DFT results

interstitial H near the interface of Si3N4 on the polar faces of Al0.25Ga0.75N, 2.0 Å into the Al0.25Ga0.75N from interface 2, the N face, (000-1), of Al0.25Ga0.75N against Si3N4, bonded to 1 N at charge +1, bonded to 3 Al at charge -1 by DFT (r2SCAN) (remark: one site in one model; one charge is only metastable; the same calculation in HSE06 missed its lab check) -> defect transition level (+1/0) above EV of Al0.25Ga0.75N 3.75 eV